Calculated properties

According to r²SCAN+rVV10, B$_{3}$O$_{3}$S (space group P$\bar{1}$, #2) has a shear modulus of 23 GPa and a Young's modulus E of 58 GPa.